DFT results

DFT-r2SCAN gives Sr3Zn3In (space group C2/m) an avg. Bader charge (Sr) of 1.27 e, an avg. Bader charge (Zn) of -0.99 e and an avg. Bader charge (In) of -0.84 e.
r2SCAN+rVV10 gives C5H6ClN3O (space group Pnma) an avg. Bader charge (C) of 0.94 e, an avg. Bader charge (H) of 0.07 e, an avg. Bader charge (O) of -1.15 e, an avg. Bader charge (N) of -1.26 e and an avg. Bader charge (Cl) of -0.17 e.
DFT-r2SCAN gives V4SiSe4S4 (space group F-43m, No. 216) an avg. Bader charge (V) of 1.42 e, an avg. Bader charge (Si) of 2.09 e, an avg. Bader charge (Se) of -1.02 e and an avg. Bader charge (S) of -0.93 e.
r2SCAN+rVV10 predicts that BaCuSb3 (space group Cmcm, No. 63) has an avg. Bader charge (Ba) of 1.31 e, an avg. Bader charge (Cu) of -0.10 e and an avg. Bader charge (Sb) of -0.40 e.